wurtzite aluminum nitride in P63mc, No. 186, aluminum-site silicon neighboring aluminum-site scandium, charge 0, spin 1/2, about C1 symmetry, nucleus: Al with 4 N at 1.90 to 1.94 Å, 2.94 Å from the atom with the most spin
functional: PBEsol on HSE06 geometries
²⁷Al quadrupolar coupling constant: -2.79 MHz
∫(ρ↑ − ρ↓) dV over the atom's Voronoi cell: 0.130 electrons

decomposition of adsorbed Ir(acac)3 to adsorbed Ir(acac)2 and adsorbed acetylacetonate on the iridium (111) surface precovered with 15.5 zinc atoms per square nanometer, 1.61 nm² cell, acac: acetylacetonate
functional: harmonic transition-state theory on RPBE//rev-vdW-DF2
remark: may be too fast, as any rise to the separated fragments isn't counted
log10 of the reactive uptake coefficient per gas-surface collision at T = 300 °C: -39.4

anatase TiO2 supercell of 16 formula units with 1 Ti replaced by In and 1 Li added interstitially, most stable ordering found, fully relaxed to zero stress, SG Pmm2, axes of the undistorted anatase cell with a ≤ b, monodomain at 0 K, constant strain
functional: LDA
remark: the same calculation in r2SCAN+rVV10 missed its lab check; functionals disagree over twofold along one direction; functionals give different space groups; the cell is polar, so this may be a frozen ferroelectric's response
average total (electronic + ionic) dielectric constant: 123
static dielectric constant along a: 246
zero-frequency dielectric constant for E ∥ b: 96.7
static relative permittivity along the c axis: 25.6

(101) surface of α-cristobalite SiO2 with 4.9 Q³ silanols/nm², band of the C-C stretch of CH bonded to two C and Zr (the lower in wavenumber of 2 such; one mode per cell) at the reacting site after the step O-SiMe3* + ZrCp(NMe2)3 → O-Zr(C5H5)(NMe2)2* + SiMe3(NMe2) (earlier: SiMe3(NMe2) binds at O-H and loses NMe2 as HNMe2), cell area 1.6 nm²
functional: r²SCAN+rVV10
remark: the product may have lower forms
d_avg of the bonds involved in the stretching mode: 1.415 Å
Cartesian spring constant between the bonded atoms along the internuclear axis: 29.0 eV/Å²

Mo((CH3)3CN)2Cl2* → Mo(CH3C(CH2)(CH3)N)((CH3)3CN)Cl2* + H* over Mo(110) at 14.3 preadsorbed Al per nm², surface cell area 1.75 nm²
functional: rev-vdW-DF2
C-H separation at the saddle point for the dissociating bond: 1.51 Å
rigid-slab imaginary frequency at the first-order saddle point, given as a positive number: 1322 cm-1
Q_ads^TS (Bader, net): -3.68 e
ZPE(TS) − ZPE(reactant state): -0.20 eV

N dangling bond bonded to two Si near the interface between nitridated SiO2 and Si0.75Ge0.25(110) coherently strained to Si, 0.3 Å into the amorphous SiO2 from interface 2, total charge 0, reaction: N-H + H′2 → N-H′ + HH′
functional: r2SCAN
remark: one path at one site in one model; the same calculation in HSE06 missed its lab check
reactant-state energy measured from the neutral passivated site and a gas-phase H2 molecule at infinite separation: 0.30 eV
TS energy vs. isolated neutral passivated site + H2(g): 3.53 eV
FS energy vs. lone neutral passivated center and H2(g): 0.30 eV

SiHCl3* → SiHCl2* + Cl* step on Si-terminated t-WSi2(112) at a CH3 precoverage of 4.8 nm⁻², surface cell area 1.24 nm²
functional: r²SCAN+rVV10//rev-vdW-DF2
remark: the same calculation in rev-vdW-DF2 missed its lab check on clean surfaces' barriers; the surface itself rearranges; the layer rearranges into a higher form than its reference, and a lower one may exist; the barrier may be too high, as the path starts above the reactants' lowest state
ETS − E(separately adsorbed products): 1.54 eV

interface-adjacent H interstitial at the coherent In0.5Ga0.5As/InP(001) heterointerface, 3.4 Å into InP off interface 1, relaxed to 1 P bond(s) at charge +1 and to 1 In bond(s) at charge -1
functional: HSE06
remark: one site in one model; its depth differs with its charge
total spin magnetisation in charge state -1: 0.00 μB
shortest bond length of the H atom, to In, charge state -1: 2.019 Å
Q(H) from IAO analysis, charge state -1: -0.27 e

a-In2O3, O atom (of those within 4 Å) whose 1s level changes most at an O vacancy (charge +2)
functional: HSE06 ΔSCF on r²SCAN geometries
remark: not checked against measurements; a learned potential made the glass; without the cell's charged background, about 0.2 eV higher per unit of positive charge; some sites aren't minima in HSE06; some sites include a lasting rearrangement of the glass
O 1s core-level shift (CLS) averaged over 29 sites and referenced to the mean O binding energy in the defect-free film: 0.34 eV
ΔBE(O 1s) relative to the O mean in the defect-free film (min of 29 sites): -0.57 eV
XPS binding-energy shift of O 1s from the oxygen average in the defect-free film (highest value among 29 sites): 1.27 eV
avg. ΔBE(O 1s) (17 sites bonded to 3 In, vs. mean O BE of the defect-free film): 0.19 eV
avg. ΔBE(O 1s) (11 sites bonded to 4 In, vs. mean O BE of the defect-free film): 0.58 eV

zinc blende GeSi, interstitial oxygen atom neighboring silicon-site antimony, an ordered alloy, charge -1, Cs symmetry, local vibrational mode: the 2nd highest of 8
functional: r2SCAN
fraction of the mode's kinetic energy localized on the defect's O atom: 0.57
higher of the kinetic energy distribution (KED) fractions for the 2 silicon atoms 1.75 Å from the defect's oxygen: 0.20
kinetic energy fraction of the mode localized on the smaller contributor of the 2 Si neighbors at 1.75 Å from the defect O: 0.20
vibration angle of the defect's O atom from a ⟨100⟩ direction: 5 deg

adsorbed palladium cluster of 2 atoms on clean InP(110), lowest-energy motif found, surface reactions not excluded
functional: HSE06+D3(BJ)//r²SCAN+rVV10
remark: the same calculation in r2SCAN+rVV10 missed its lab check; an atom lies within the surface; it reacts with the surface, and a lower structure may well be missing
mean adsorption energy per atom relative to free atoms (positive = exothermic): 3.51 eV

cobalt (Co) in Fm-3m, No. 225, open [11-2] step on the (111) surface, vicinal (354), 9.8 Å terraces, step height 1 ML, no reconstruction, Co site with CN = 8 for r_cut = 2.94 Å
functional: PBEsol
outward relaxation perpendicular to the vicinal surface relative to the bulk-terminated position: -0.09 Å
mean bond-length relaxation (d − d_bulk)/d_bulk: -1.6 %
εd − EF (occupied states only): -2.03 eV
local magnetic moment: 1.73 μB

the reaction BH3* → BH2* + H* on Ru(10-15) precovered with 2.4 Me-amd per nm², 1.69 nm² cell, Me-amd: N,N'-dimethylacetamidinate
functional: optB88-vdW//rev-vdW-DF2
remark: the same calculation in rev-vdW-DF2 missed its lab check on clean surfaces' barriers; the clean surface's cell may differ in width
change in transition-state energy from the clean surface, with both energies relative to the gas: 0.22 eV

reaction Si3H8* → SiH3SiH2* + SiH3* on Si-terminated CoSi2(111) precovered with 2.7 Me-amd per nm², 1.49 nm² cell, Me-amd: N,N'-dimethylacetamidinate
functional: r²SCAN+rVV10//rev-vdW-DF2
remark: the same calculation in rev-vdW-DF2 missed its lab check on clean surfaces' barriers; the layer rearranges into a higher form than its reference, and a lower one may exist; the layer has a lower arrangement that the search missed; the barrier may be too high, as the path starts above the reactants' lowest state
ETS − E(separately adsorbed products): 2.43 eV

Si(100)-(2×1):OH,H (1 OH + 1 H per dimer, all OH on one side of the row), reaction O-H* + Zr(NMe2)4 → O-Zr(NMe2)3* + HNMe2 (first ligand exchange), 1.18 nm² supercell
functional: r²SCAN+rVV10
remark: not checked against measurements; other bonds change too
E(separated products) − E(separated reactants): -1.62 eV
energy of reaction with all products still adsorbed, relative to the isolated reactants: -2.88 eV
energy change on desorption of the product molecule (adsorbed → gas): 1.27 eV

β-Si3N4(0001) with 6.0 NH2 and 6.0 NH per nm², reaction N-SiHCl2* + N → N-SiCl2* + NH (hydrogen abstraction by a radical; following N-H* + SiHCl3 → N-SiHCl2* + HCl; the grafted Si is bonded to one NH of the surface), 1.50 nm² cell
functional: HSE06-D3(BJ)//r²SCAN+rVV10
lowest unoccupied orbital energy of the slab on the vacuum scale after the step, once any gaseous product has left: -2.95 eV

amorphous indium zinc oxide with an atomic In:Zn ratio of 2:1, Zn atom (bonded to 4 O at 1.93 to 2.09 Å), defect-free, melt-quenched sample 8
functional: r2SCAN
remark: such values missed their lab check; a learned potential made the glass
C_Q(⁶⁷Zn): 35.7 MHz
EFG tensor asymmetry: 0.44

wurtzite zinc oxide, oxygen-site sulfur neighboring oxygen-site sulfur, charge +1, spin 1/2, about Cs symmetry, nucleus: Zn with 2 O at 1.89 Å and 2 S at 2.27 Å, 2.27 Å from the atom with the most spin
functional: DD-PBE0 on HSE06 geometries
remark: this charge is never the stable one; the sign means little, as η is near 1
eQV_zz/h (⁶⁷Zn): -34.4 MHz

β-Ga2O3 in C2/m, Zr on Ga's site next to interstitial H, charge 0, on the Ga site with 6 O at 1.94 to 2.07 Å, atom: Zr with 1 H at 2.03 Å and 6 O at 2.05 to 2.29 Å, part of the defect
functional: r²SCAN ΔSCF
remark: such values missed their lab check, which had only other elements
Zr 3d XPS chemical shift vs. Zr on the Ga site (q = +1): -0.84 eV
initial-state Zr 3d binding-energy shift with respect to the Zr_Ga defect with charge +1: -0.60 eV
final-state contribution to the Zr 3d core-level shift relative to Zr on the Ga site in charge state +1: -0.24 eV

fluorinated α-Al2O3(0001), with 10.2 F per nm², ligand transfer F* + Zn(CH3)2 → CH3* + ZnF(CH3), which hands CH3 to a top Al atom (originally bonded to 2 O and 2 F), 1.37 nm² cell
functional: HSE06-D3(BJ)//r²SCAN+rVV10
remark: not checked against measurements; the starting site has a lower form
initial-state adsorption energy E_ads (negative values indicate binding): -0.67 eV
E_rxn, isolated reactants to isolated products: 0.50 eV
energy of the adsorbed products relative to the separated reactants, before desorption: -0.61 eV
energy of the desorbed gaseous product relative to its adsorbed state: 1.10 eV

4H-silicon carbide in P63mc, No. 186, silicon-site magnesium neighboring silicon-site magnesium, 4H polytype, charge 0, spin 2, on the hexagonal site of Si and the quasi-cubic site of Si, about C1 symmetry, nucleus: C with 3 Si at 1.84 to 1.86 Å and 1 Mg at 2.15 Å, 3.47 Å from the atom with the most spin, mean of 3 alike
functional: HSE06
remark: a state with opposed spins is lower; the ground state is unsure
principal ¹³C hyperfine coupling constant of smallest magnitude: -1.10 MHz
¹³C hyperfine principal value A2 (intermediate in magnitude): -1.40 MHz
largest-magnitude principal value of the ¹³C hyperfine tensor: 34.4 MHz
core contribution to A_iso(¹³C): -14.0 MHz

gaseous InMe2(hfac), name: (hexafluoroacetylacetonato)dimethylindium
functional: G0W0@ωB97X-D3(BJ)//ωB97X-D3(BJ)
remark: not checked against measurements
BE of occupied level 20 (levels counted from the highest, degeneracies grouped): 21.0 eV
BE of occupied level 21 (levels counted from the highest, degeneracies grouped): 22.0 eV
BE of occupied level 22 (levels counted from the highest, degeneracies grouped): 22.0 eV
BE of occupied level 23 (levels counted from the highest, degeneracies grouped): 22.1 eV
BE of occupied level 24 (levels counted from the highest, degeneracies grouped): 23.8 eV
BE of occupied level 25 (levels counted from the highest, degeneracies grouped): 24.4 eV

interfacial O-vacancy–NH complex at the amorphous SiO2/β-Ga2O3(-201) interface, depth 1.0 Å in β-Ga2O3 (from interface 1)
functional: r2SCAN
remark: one site in one model; the passivant doesn't stay bonded at the defect; not checked against measurements
NH binding energy (positive = bound) vs. the free radical, charge state +1 before and after: 4.88 eV
binding energy (positive if bound) relative to a free NH radical (Fermi level at the VBM of β-Ga2O3): 3.20 eV

tetragonal (P42/nmc) Hf0.25Zr0.75O2 doped with 6.25 at.% Si (cation basis), fully relaxed Zr23Hf7Si2O64 supercell, one special quasi-random structure
functional: r²SCAN+rVV10
V per cation: 33.30 Å^3

hafnium oxide (HfO2), Hf PKA, baddeleyite structure, monoclinic, a < b < c, β = 99°, O coordination 7, 192 atoms at 0 K, recoil vector about 3° from one bond line, heading away from that bonded atom, angle to nearest bond 16°, angle to the c axis 68°, passing the O atom 2.1 Å ahead at a distance of 0.6 Å
functional: r²SCAN molecular dynamics
remark: this method missed its lab check in oxides
threshold displacement energy for any permanent damage: 59.0 eV
threshold displacement energy for Frenkel pair formation (not necessarily involving the struck atom): 59.0 eV

amorphous indium zinc oxide with an atomic In:Zn ratio of 1:1, O atom (bonded to 3 In and 1 Zn; to 3 In without the defect; 2.74 Å from the defect) at interstitial H (charge -1; as H on metal; nearest metals In at 1.8 Å, In at 2.7 Å, Zn at 2.9 Å, In at 2.9 Å and Zn at 3.5 Å)
functional: r2SCAN
remark: such values missed their lab check; a learned potential made the glass; the structure isn't a minimum in HSE06; usually not the lowest form at this charge
nuclear quadrupole coupling constant C_Q of ¹⁷O: 4.55 MHz
EFG tensor asymmetry: 0.47

CH3CH(CH3)N* → CH3C(CH3)N* + H* on the Al-terminated NiAl(100) surface
functional: harmonic transition-state theory on optB88-vdW//rev-vdW-DF2
remark: the same calculation in rev-vdW-DF2 missed its lab check on barriers
log10 kf(200 °C) in s⁻¹: 11.7
log10 kf(300 °C) in s⁻¹: 11.9
log10 kf(400 °C) in s⁻¹: 12.0
log10 of the reverse rate constant in s⁻¹ at 300 °C, per site at unit coverages: 6.0

bare monoclinic ZrO2(-111), surface Zr atom (bonded to 6 O, and to F of the adsorbate; 1.4 Å below the adsorbate-free surface's top heavy atom; one of 2 alike) beside intact adsorbed SiF4, coverage 0.75 per nm²
functional: HSE06 ΔSCF on r²SCAN+rVV10 geometries
remark: its lab check passed, but had no case like this; its calibration, in a metal, may not carry over; at best metastable, as a reacted form is lower; less sure for a transition metal in a compound
Zr 3d5/2 core-level binding energy (CLBE, from the surface's pre-adsorption vacuum level, aligned to one measured peak): 186.96 eV

amorphous multicomponent oxide with In, Ga and Zn cations in a mole ratio of 1:4:1, O atom (bonded to 3 Ga; 3.63 Å from the defect) at an O vacancy holding one H (charge -1; as H on metal; the missing O was bonded to 2 Ga and 1 Zn; nearest metals Zn at 1.6 Å, Ga at 1.7 Å, Ga at 1.9 Å, Ga at 3.2 Å and Ga at 3.2 Å)
functional: r2SCAN
remark: not checked against measurements; a learned potential made the glass; metals trap two of the electrons, and in HSE06 such forms are almost never as stable as charge +1; without the cell's charged background, about 0.2 eV higher per unit of positive charge; with the core hole its sign may differ
initial-state O 1s core-level binding energy shift relative to the O average in the defect-free film: 0.85 eV
O 1s binding energy shift without final-state effects, relative to the same atom in the absence of the defect: -0.04 eV

amorphous Ga-Zn oxide (Ga:Zn = 2:1), O atom (of a hydroxyl; neighbours Zn at 1.85 Å (which has 4 O), Zn at 1.95 Å (3 O); H at 0.988 Å; 0.99 Å from the defect) at interstitial H (charge -1; as a hydroxyl; nearest metals Zn at 2.3 Å, Ga at 2.4 Å, Ga at 2.5 Å, Zn at 2.6 Å and Ga at 3.3 Å)
functional: HSE06 ΔSCF on r²SCAN geometries
remark: a learned potential made the glass; it may ionize in a larger cell; metals trap two of the electrons; without the cell's charged background, about 0.2 eV higher per unit of positive charge
O 1s core-level shift (CLS) from the mean O binding energy in the pristine film: -0.20 eV

Al7BN8 in Cm, No. 8, interstitial silicon atom, chemically ordered alloy
functional: r2SCAN
remark: this charge state isn't settled
Q_Bader(Si), q = 0: 3.04 e

m-HfO2(001) on a-SiO2, O atom (bonded to 1 Si at 1.80 Å and 2 Hf at 2.03 to 2.12 Å; 3.4 Å from the defect's centre; at the interface) at an O vacancy (charge -2; 3.4 Å into the monoclinic HfO2 from the interface) in a stack
functional: PBEsol ΔSCF on HSE06 geometries
remark: atoms' shifts narrowly missed their lab check; one small model of the interface
O 1s binding energy shift with respect to the same atom without the defect: 0.06 eV
initial-state contribution to the O 1s core-level shift relative to the same atom without the defect: 0.01 eV
final-state contribution to the O 1s core-level shift relative to the same atom without the defect: 0.05 eV